DFT results

Hf2MgO5 (space group Cmcm, orthorhombic), constrained to the MgNb2O5 lattice by r2SCAN => median ħω of optical transitions 10.16 eV
gamma-tellurium dioxide, uniaxial strain ε = -2% along [001] by HSE06+BSE => median ħω of optical transitions 6.183 eV
AsO6SbSr (space group P-31m, trigonal) by HSE06 => median ħω of optical transitions 11.73 eV
downeyite (selenium(IV) oxide), [110], [001] shear strain component = +2.25% by r2SCAN+D3(BJ) => median ħω of optical transitions 7.221 eV, E_strain 0.148 meV atom⁻¹, shear stress τ 0.174 GPa